Relaxed structures from a DFT study of the O vacancy at the threading mixed (a+c) dislocation in ZnO (P63mc)

They can include metastable forms and reference structures, such as a clean host or a free molecule. Learned potentials proposed many of the starting structures, and made any amorphous part.

The defect in the dipole's cell (O335Zn336), relaxed in r2SCAN:
671
Lattice="19.4025 -19.5811 2.2742 19.1206 19.5811 -3.3933 0 0 10.4225" pbc="T T T"
O 21.9 9.308 -1.965
O 17.119 12.092 -2.003
O 23.558 12.138 -1.992
O 20.355 12.109 -1.927
O 15.639 14.964 -1.948
Zn 28.356 7.501 -1.782
O 18.905 14.917 -1.82
O 22.137 14.938 -1.817
Zn 13.827 10.252 -1.639
Zn 26.732 10.264 -1.62
O 17.638 17.726 -1.613
O 20.856 17.726 -1.605
Zn 15.413 7.336 -1.504
Zn 26.879 4.748 -1.39
Zn 25.154 7.496 -1.437
Zn 17.028 10.2 -1.417
Zn 23.517 10.271 -1.393
Zn 15.482 13.053 -1.446
Zn 25.186 13.072 -1.407
Zn 18.694 7.413 -1.309
Zn 21.948 7.464 -1.286
Zn 20.281 10.233 -1.329
Zn 18.722 13.019 -1.296
Zn 21.964 13.051 -1.283
Zn 23.728 4.694 -1.161
Zn 17.264 15.823 -1.18
Zn 28.886 2.082 -1.062
Zn 20.514 4.664 -1.11
Zn 20.519 15.833 -1.125
Zn 35.706 0.883 -0.988
Zn 32.466 1.185 -0.947
Zn 25.737 1.942 -0.93
Zn 19.25 18.62 -0.894
Zn 19.366 1.898 -0.824
Zn 22.562 1.903 -0.847
O 32.949 4.83 -0.695
Zn 21.368 -0.892 -0.491
Zn 24.601 -0.871 -0.535
O 8.445 1.942 -0.512
O 11.653 1.881 -0.528
Zn 34.573 3.718 -0.456
O 7.207 4.708 -0.279
Zn 13.013 0.555 -0.213
O 31.823 -4.513 -0.096
Zn 26.682 -3.613 -0.141
O 10.544 4.62 -0.116
O 9.022 7.475 -0.066
Zn 3.628 0.922 0.03
Zn 6.835 0.938 0.014
Zn 10.024 0.88 0.002
O 29.821 4.82 -0.002
O 10.695 10.305 0.09
Zn 28.435 -6.35 0.193
Zn 17.052 -3.743 0.153
Zn 5.57 3.737 0.25
O 12.302 7.374 0.185
O 28.247 7.563 0.184
Zn 30.137 -3.606 0.308
Zn 8.822 3.715 0.314
O 26.657 10.315 0.349
Zn 31.562 4.174 0.363
O 13.954 4.396 0.361
Zn 7.354 6.542 0.447
O 13.879 10.27 0.357
Zn 31.666 -6.401 0.523
Zn 12.12 3.569 0.522
O 15.473 7.344 0.495
O 25.112 7.5 0.531
O 15.52 13.092 0.545
O 12.354 -4.725 0.64
O 26.84 4.72 0.579
Zn 10.587 6.464 0.618
Zn 29.919 6.679 0.607
O 17.061 10.22 0.572
O 23.481 10.296 0.581
O 25.123 13.13 0.567
Zn 15.595 -6.576 0.689
O 33.835 -1.773 0.659
O 30.679 -1.617 0.724
O 18.719 7.401 0.677
O 21.945 7.453 0.69
O 20.281 10.248 0.652
O 18.727 13.057 0.688
O 21.935 13.093 0.695
O 10.75 -7.483 0.8
O 17.25 4.541 0.778
O 23.738 4.654 0.814
Zn 12.231 9.266 0.819
Zn 28.329 9.41 0.81
O 17.273 15.882 0.81
Zn 33.38 -3.686 0.907
O 29.017 1.969 0.929
O 20.532 4.622 0.875
Zn 13.822 6.316 0.949
O 20.494 15.89 0.858
Zn 14.06 -3.929 1.044
O 35.708 0.979 0.997
O 32.443 1.154 1.044
Zn 13.831 12.154 0.999
O 22.597 1.848 1.137
O 25.809 1.86 1.055
Zn 28.465 3.84 1.129
Zn 26.767 6.609 1.068
Zn 15.412 9.243 1.089
Zn 25.122 9.365 1.122
O 19.212 18.687 1.086
O 7.595 -7.456 1.183
Zn 12.432 -6.588 1.221
O 9.301 -4.68 1.211
O 16.175 1.715 1.188
O 19.388 1.826 1.162
Zn 17.085 12.091 1.22
Zn 23.567 12.142 1.247
O 27.814 -0.948 1.316
Zn 17.08 6.462 1.26
Zn 23.577 6.546 1.311
Zn 18.664 9.292 1.255
Zn 21.911 9.332 1.271
Zn 20.341 12.107 1.304
Zn 15.589 14.93 1.267
Zn 10.823 -9.336 1.396
O 24.598 -0.951 1.447
Zn 35.454 -0.95 1.4
Zn 15.582 3.619 1.361
Zn 20.348 6.522 1.372
Zn 18.879 14.89 1.405
Zn 22.12 14.917 1.416
O 6.201 -4.624 1.47
O 11.333 -1.944 1.52
O 21.377 -0.963 1.494
Zn 32.298 -0.823 1.465
Zn 25.36 3.742 1.453
O 34.481 3.796 1.503
O 14.937 -1.373 1.56
O 18.146 -1.024 1.562
Zn 18.903 3.72 1.553
Zn 22.161 3.735 1.567
Zn 17.608 17.667 1.614
Zn 20.83 17.687 1.623
Zn 9.256 -6.566 1.701
O 8.161 -1.814 1.658
O 12.971 0.587 1.743
Zn 27.477 0.965 1.694
Zn 10.954 -3.835 1.764
O 23.389 -3.746 1.794
O 26.676 -3.747 1.849
O 4.952 -1.821 1.752
Zn 24.228 0.954 1.835
Zn 30.762 1.834 1.82
Zn 34.131 1.871 1.778
O 20.162 -3.757 1.87
Zn 17.834 0.902 1.927
Zn 21.012 0.943 1.89
O 20.113 -14.893 2.039
O 23.337 -14.879 1.964
O 21.92 -6.539 2.049
O 25.165 -6.519 2.039
O 3.65 0.969 2.012
O 6.863 0.991 1.994
O 10.042 0.957 1.975
O 21.891 -12.11 2.123
O 25.138 -12.091 2.096
O 23.573 -9.313 2.118
O 16.986 -3.878 2.114
Zn 7.825 -3.705 2.088
Zn 14.856 0.634 2.111
O 16.952 -14.849 2.246
O 20.345 -9.339 2.22
O 26.831 -9.3 2.165
O 18.711 -6.583 2.235
O 28.424 -6.508 2.179
Zn 4.628 -3.711 2.23
Zn 29.357 -1.87 2.172
Zn 23.008 -1.841 2.205
Zn 26.234 -1.816 2.152
O 31.373 3.749 2.199
O 5.593 3.786 2.235
Zn 19.814 -18.693 2.342
O 18.683 -12.098 2.292
O 29.992 -3.838 2.262
Zn 19.797 -1.854 2.275
Zn 13.058 -1.458 2.343
Zn 9.826 -0.97 2.347
O 8.864 3.784 2.305
Zn 16.603 -1.968 2.375
Zn 6.578 -0.914 2.43
O 7.376 6.583 2.431
Zn 21.748 -15.878 2.548
O 17.131 -9.318 2.489
O 31.712 -6.4 2.522
Zn 21.8 -4.634 2.538
Zn 25.025 -4.603 2.522
Zn 3.347 -0.93 2.478
O 12.201 3.675 2.526
O 15.507 -12.051 2.618
Zn 33.086 4.644 2.589
O 10.628 6.504 2.607
O 29.855 6.562 2.572
Zn 18.562 -15.912 2.667
Zn 23.528 -13.054 2.688
Zn 23.554 -7.428 2.698
O 15.503 -6.539 2.654
Zn 18.655 -4.683 2.715
Zn 28.262 -4.612 2.727
Zn 11.729 1.739 2.69
Zn 2.044 1.854 2.733
Zn 5.262 1.887 2.707
Zn 8.481 1.876 2.719
Zn 20.319 -13.08 2.781
Zn 21.987 -10.26 2.785
Zn 25.2 -10.231 2.753
Zn 20.367 -7.466 2.806
Zn 26.78 -7.413 2.754
O 12.27 9.279 2.816
O 28.263 9.341 2.776
Zn 28.434 -10.23 2.862
O 13.929 -9.297 2.907
O 13.858 -3.663 2.897
O 33.418 -3.618 2.912
Zn 7.222 4.678 2.945
Zn 17.149 -13.058 3.026
Zn 18.788 -10.26 2.97
Zn 30.034 -7.369 2.961
O 13.874 6.32 2.953
O 26.701 6.534 3.037
O 13.859 12.183 2.999
O 12.316 -12.036 3.107
Zn 17.183 -7.456 3.096
O 28.368 3.719 3.102
Zn 10.524 4.579 3.094
O 15.444 9.239 3.084
O 25.082 9.328 3.092
O 12.341 -6.498 3.19
Zn 15.52 -4.649 3.201
Zn 31.637 -4.492 3.159
O 17.11 6.427 3.249
Zn 8.997 7.473 3.152
O 18.677 9.277 3.239
O 21.899 9.307 3.247
O 17.104 12.105 3.211
O 23.556 12.138 3.22
Zn 15.611 -10.223 3.316
Zn 30.028 4.747 3.266
O 23.538 6.491 3.286
Zn 10.65 10.324 3.301
O 20.349 12.112 3.285
O 15.604 14.992 3.267
O 10.736 -9.268 3.364
O 35.419 -0.87 3.38
O 32.31 -0.675 3.431
O 15.643 3.543 3.368
O 25.287 3.666 3.425
O 20.341 6.479 3.352
Zn 12.235 7.37 3.394
Zn 28.355 7.507 3.434
O 18.891 14.923 3.393
O 22.131 14.939 3.395
Zn 14.019 -12.936 3.472
O 18.906 3.654 3.543
O 22.122 3.664 3.548
Zn 13.838 4.398 3.541
Zn 14.016 -7.454 3.556
Zn 13.817 10.274 3.575
Zn 26.73 10.266 3.593
O 17.624 17.731 3.6
O 20.851 17.727 3.606
O 9.168 -6.491 3.67
O 10.812 -3.698 3.729
O 27.345 0.909 3.687
O 30.592 1.355 3.704
Zn 15.41 7.345 3.708
Zn 12.414 -10.194 3.764
Zn 33.763 -1.867 3.845
O 24.135 0.864 3.815
O 34.172 2.041 3.756
Zn 26.882 4.75 3.822
Zn 25.155 7.495 3.773
Zn 17.024 10.209 3.795
Zn 23.516 10.271 3.819
Zn 15.467 13.072 3.766
Zn 25.184 13.072 3.805
Zn 12.521 -4.664 3.889
O 17.785 0.829 3.905
O 20.951 0.864 3.87
Zn 18.693 7.417 3.902
Zn 21.95 7.462 3.925
Zn 20.28 10.234 3.883
Zn 18.715 13.023 3.917
Zn 21.96 13.051 3.929
Zn 10.846 -7.435 4.046
Zn 17.211 4.599 3.987
Zn 23.733 4.688 4.048
Zn 17.249 15.827 4.036
O 7.736 -3.624 4.061
O 26.111 -1.922 4.133
O 29.255 -1.877 4.125
O 14.774 0.58 4.072
Zn 28.851 2.092 4.146
Zn 20.514 4.665 4.101
Zn 20.512 15.833 4.087
O 4.571 -3.647 4.207
O 22.923 -1.924 4.184
Zn 35.716 0.889 4.225
Zn 32.527 1.172 4.233
O 19.826 -18.635 4.325
O 19.727 -1.934 4.254
O 12.969 -1.323 4.307
O 9.734 -0.877 4.334
Zn 25.744 1.918 4.255
Zn 19.244 18.622 4.316
Zn 7.633 -7.438 4.43
O 16.596 -2.098 4.353
O 6.506 -0.839 4.412
Zn 30.586 -0.532 4.416
Zn 16.157 1.852 4.398
Zn 19.361 1.9 4.386
Zn 22.557 1.902 4.365
O 21.753 -15.83 4.529
Zn 9.332 -4.707 4.459
O 21.728 -4.687 4.515
O 24.981 -4.654 4.507
O 3.295 -0.865 4.459
O 32.89 4.745 4.531
O 18.541 -15.849 4.643
Zn 27.657 -0.811 4.623
O 23.529 -13.016 4.667
O 25.209 -10.208 4.736
O 23.531 -7.441 4.676
O 26.807 -7.4 4.745
O 18.551 -4.752 4.683
Zn 6.195 -4.642 4.71
O 28.289 -4.583 4.718
Zn 21.338 -0.89 4.722
Zn 24.531 -0.887 4.676
O 2.001 1.914 4.713
O 5.221 1.945 4.688
O 8.445 1.945 4.7
O 11.652 1.885 4.684
O 20.293 -13.044 4.756
O 21.961 -10.246 4.761
O 20.302 -7.486 4.777
Zn 11.251 -2.067 4.76
Zn 14.901 -1.296 4.791
Zn 18.12 -0.913 4.784
Zn 34.563 3.695 4.772
O 18.728 -10.26 4.941
O 28.465 -10.209 4.852
Zn 8.123 -1.866 4.888
O 7.207 4.713 4.933
O 17.083 -13.035 4.994
O 30.076 -7.357 4.966
Zn 23.35 -3.677 5.024
Zn 4.922 -1.858 4.982
Zn 13.011 0.557 4.998
Zn 18.232 -17.753 5.085
O 17.084 -7.505 5.064
Zn 20.155 -3.676 5.103
Zn 26.584 -3.632 5.079
O 10.543 4.626 5.096
O 9.023 7.487 5.146
Zn 23.375 -14.911 5.197
O 15.359 -4.765 5.156
O 31.684 -4.41 5.17
Zn 3.63 0.924 5.241
Zn 6.836 0.94 5.225
Zn 10.023 0.882 5.213
O 29.881 4.778 5.224
Zn 20.171 -14.937 5.277
Zn 25.147 -12.091 5.328
O 15.517 -10.269 5.283
Zn 21.924 -6.489 5.285
Zn 25.146 -6.468 5.267
Zn 29.865 -3.505 5.306
O 10.693 10.332 5.299
O 13.895 -13.05 5.433
Zn 21.926 -12.118 5.36
Zn 23.582 -9.29 5.353
Zn 26.817 -9.267 5.399
Zn 28.386 -6.419 5.44
Zn 17.044 -3.742 5.365
O 12.3 7.386 5.397
O 28.268 7.545 5.399
Zn 17.027 -14.934 5.483
Zn 18.743 -12.128 5.534
Zn 20.379 -9.322 5.462
O 13.907 -7.51 5.521
Zn 18.746 -6.534 5.481
Zn 5.57 3.74 5.461
Zn 8.822 3.718 5.525
Zn 31.564 3.949 5.634
O 13.952 4.401 5.572
O 13.865 10.302 5.568
O 26.664 10.308 5.561
O 12.326 -10.255 5.729
Zn 17.192 -9.341 5.736
Zn 31.62 -6.345 5.726
Zn 12.119 3.572 5.733
Zn 7.356 6.547 5.66
O 15.468 7.356 5.706
O 25.115 7.502 5.742
O 33.786 -1.72 5.846
O 26.846 4.729 5.787
Zn 10.586 6.47 5.829
Zn 29.941 6.64 5.82
O 17.055 10.229 5.782
O 23.481 10.297 5.792
O 15.508 13.108 5.753
O 25.124 13.127 5.779
Zn 15.583 -12.128 5.876
Zn 15.591 -6.575 5.9
O 12.353 -4.723 5.852
O 18.716 7.406 5.888
O 21.943 7.457 5.9
O 20.278 10.25 5.863
O 18.721 13.059 5.899
O 21.932 13.092 5.906
O 10.749 -7.483 6.011
O 17.247 4.546 5.989
O 23.731 4.663 6.022
Zn 12.227 9.281 6.03
Zn 28.335 9.396 6.019
O 17.263 15.885 6.023
Zn 33.336 -3.649 6.096
O 28.946 1.991 6.111
O 20.528 4.625 6.085
O 20.49 15.89 6.069
Zn 14.015 -9.348 6.153
O 35.716 0.999 6.212
O 32.536 1.345 6.193
O 25.769 1.881 6.236
Zn 13.82 6.323 6.16
Zn 13.801 12.2 6.195
Zn 12.427 -12.098 6.346
Zn 14.058 -3.924 6.258
O 30.564 -0.546 6.347
O 22.582 1.852 6.348
Zn 28.479 3.861 6.346
Zn 26.771 6.615 6.28
Zn 15.4 9.261 6.295
Zn 25.122 9.367 6.334
O 19.211 18.688 6.296
O 7.593 -7.454 6.395
Zn 12.432 -6.587 6.433
O 9.3 -4.68 6.423
O 16.172 1.716 6.399
O 19.381 1.828 6.373
Zn 17.071 12.101 6.43
Zn 17.075 6.468 6.469
Zn 23.576 6.552 6.522
Zn 18.658 9.297 6.466
Zn 21.908 9.335 6.481
Zn 20.336 12.11 6.515
Zn 23.565 12.143 6.458
Zn 15.562 14.947 6.474
Zn 10.825 -9.335 6.609
O 27.643 -0.865 6.566
Zn 35.447 -0.933 6.6
Zn 15.58 3.622 6.573
Zn 20.345 6.526 6.582
Zn 18.87 14.893 6.615
Zn 22.116 14.918 6.626
O 6.198 -4.623 6.682
O 11.332 -1.944 6.731
O 21.357 -0.963 6.707
O 24.55 -0.946 6.659
Zn 25.356 3.759 6.658
O 34.508 3.849 6.73
O 14.931 -1.377 6.771
O 18.135 -1.025 6.774
Zn 32.435 -0.67 6.761
Zn 18.899 3.722 6.763
Zn 22.158 3.739 6.779
Zn 17.605 17.669 6.824
Zn 20.828 17.687 6.834
Zn 9.256 -6.566 6.913
O 8.159 -1.814 6.87
Zn 10.952 -3.834 6.976
O 23.381 -3.746 7.011
O 4.949 -1.821 6.963
O 12.969 0.586 6.954
Zn 24.214 0.963 7.049
Zn 27.421 1.054 6.97
Zn 30.664 1.489 6.974
Zn 34.175 1.936 7.042
O 18.196 -17.678 7.064
O 20.155 -3.76 7.083
O 26.651 -3.716 7.075
Zn 17.83 0.902 7.14
Zn 21.003 0.945 7.104
O 23.337 -14.875 7.177
O 25.166 -6.514 7.25
O 3.652 0.968 7.223
O 6.863 0.991 7.205
O 10.041 0.957 7.186
O 20.109 -14.893 7.25
O 21.89 -12.11 7.335
O 25.142 -12.08 7.311
O 23.574 -9.312 7.331
O 21.918 -6.543 7.262
O 16.982 -3.882 7.327
Zn 7.823 -3.705 7.3
O 29.959 -3.484 7.328
Zn 14.855 0.633 7.321
O 20.34 -9.345 7.432
O 26.841 -9.266 7.387
O 18.705 -6.591 7.448
O 28.443 -6.406 7.432
Zn 4.624 -3.711 7.442
Zn 22.978 -1.844 7.427
Zn 26.163 -1.814 7.416
O 5.595 3.787 7.446
O 16.931 -14.862 7.451
O 18.673 -12.107 7.503
Zn 19.782 -1.858 7.49
Zn 29.286 -1.532 7.466
O 31.378 3.691 7.489
O 8.863 3.785 7.516
Zn 19.82 -18.693 7.553
Zn 16.595 -1.972 7.59
Zn 13.054 -1.456 7.556
Zn 9.824 -0.97 7.558
Zn 6.575 -0.914 7.641
O 7.378 6.586 7.642
O 17.119 -9.334 7.703
O 31.677 -6.314 7.724
Zn 25.022 -4.605 7.739
Zn 3.343 -0.93 7.689
O 12.2 3.674 7.738
Zn 21.747 -15.875 7.759
O 15.479 -12.085 7.839
Zn 21.793 -4.639 7.751
Zn 33.05 4.662 7.777
O 10.627 6.504 7.817
O 29.856 6.553 7.787
Zn 18.555 -15.91 7.875
Zn 23.53 -13.048 7.899
Zn 23.557 -7.428 7.909
O 15.5 -6.546 7.865
Zn 18.649 -4.691 7.926
Zn 28.338 -4.464 7.895
Zn 11.727 1.739 7.902
Zn 2.047 1.857 7.945
Zn 5.263 1.889 7.919
Zn 8.48 1.877 7.93
Zn 20.315 -13.079 7.991
Zn 21.988 -10.26 7.997
Zn 25.21 -10.216 7.965
Zn 20.364 -7.472 8.017
Zn 26.802 -7.368 7.967
O 12.27 9.274 8.026
O 28.264 9.337 7.985
Zn 28.438 -10.218 8.073
O 13.925 -9.305 8.118
O 13.859 -3.668 8.113
O 33.409 -3.582 8.094
Zn 17.138 -13.071 8.236
Zn 18.782 -10.268 8.181
Zn 30.036 -7.345 8.176
Zn 7.223 4.682 8.156
O 13.874 6.316 8.163
O 26.698 6.534 8.249
O 13.894 12.147 8.194
O 12.314 -12.046 8.31
Zn 17.177 -7.47 8.307
Zn 31.584 -4.38 8.292
O 28.352 3.709 8.317
Zn 10.524 4.58 8.305
O 15.454 9.225 8.29
O 25.083 9.328 8.303
O 12.341 -6.503 8.401
Zn 15.517 -4.657 8.413
Zn 30.023 4.716 8.448
Zn 8.997 7.479 8.363
O 18.683 9.272 8.449
Zn 15.597 -10.251 8.526
O 17.113 6.422 8.459
O 23.536 6.496 8.497
Zn 10.651 10.325 8.516
O 10.74 -9.274 8.577
O 35.421 -0.867 8.578
O 15.643 3.54 8.579
O 25.277 3.676 8.633
O 20.342 6.478 8.562
Zn 12.235 7.366 8.605
Zn 13.984 -13.009 8.671
O 32.339 -0.667 8.713
Zn 14.014 -7.463 8.768
O 18.907 3.651 8.754
O 22.121 3.665 8.761
Zn 13.838 4.395 8.752
O 9.17 -6.494 8.881
O 10.812 -3.7 8.941
O 27.33 0.964 8.947
O 30.592 1.314 8.942
Zn 12.414 -10.211 8.978
O 24.144 0.871 9.031
O 34.142 2.04 9.024
Zn 12.518 -4.669 9.1
Zn 33.776 -1.873 9.096
O 17.79 0.827 9.117
O 20.959 0.862 9.084
Zn 17.212 4.595 9.199
Zn 10.846 -7.441 9.257
O 7.736 -3.626 9.272
O 14.776 0.578 9.282
O 4.571 -3.648 9.419
O 22.976 -1.907 9.407
O 26.233 -1.867 9.398
Zn 30.442 -0.71 9.414
O 19.831 -18.635 9.536
O 19.749 -1.93 9.469
O 12.972 -1.326 9.52
O 9.736 -0.879 9.545
Zn 7.635 -7.443 9.64
O 16.604 -2.096 9.567
O 6.506 -0.841 9.623
Zn 16.16 1.849 9.609
O 21.76 -15.828 9.74
Zn 9.332 -4.71 9.67
O 21.757 -4.674 9.727
O 25.049 -4.621 9.726
O 3.294 -0.867 9.669
Zn 27.921 -0.858 9.681
O 18.551 -15.84 9.851
O 23.537 -13.009 9.878
O 25.223 -10.189 9.947
O 23.553 -7.423 9.888
O 18.564 -4.746 9.894
Zn 6.195 -4.644 9.921
O 28.484 -4.447 9.919
O 1.998 1.912 9.925
O 5.22 1.942 9.899
O 20.302 -13.036 9.966
O 21.972 -10.236 9.972
O 20.315 -7.476 9.987
O 26.846 -7.352 9.955
Zn 11.253 -2.069 9.971
Zn 14.907 -1.296 10.004
Zn 18.134 -0.915 9.995
O 28.468 -10.203 10.062
Zn 8.124 -1.867 10.099
O 17.097 -13.012 10.203
O 18.738 -10.248 10.15
O 30.097 -7.359 10.174
Zn 23.389 -3.671 10.232
Zn 4.922 -1.859 10.193
Zn 18.245 -17.743 10.297
O 17.092 -7.499 10.274
Zn 20.172 -3.676 10.314
Zn 23.379 -14.904 10.407
O 15.366 -4.765 10.368
Zn 20.181 -14.93 10.487
Zn 25.154 -12.076 10.536
O 15.522 -10.259 10.491
Zn 21.937 -6.48 10.496
Zn 25.168 -6.446 10.481
O 13.896 -13.029 10.635
Zn 21.934 -12.11 10.571
Zn 23.592 -9.276 10.563
Zn 26.833 -9.233 10.602
Zn 17.055 -14.904 10.702
Zn 18.756 -12.114 10.746
Zn 20.388 -9.313 10.673
O 13.91 -7.508 10.733
Zn 18.754 -6.53 10.691
O 12.327 -10.256 10.944
Zn 17.197 -9.336 10.944
Zn 15.583 -12.122 11.074
Zn 14.016 -9.349 11.362
Zn 12.422 -12.102 11.56
O 18.187 -17.677 12.276
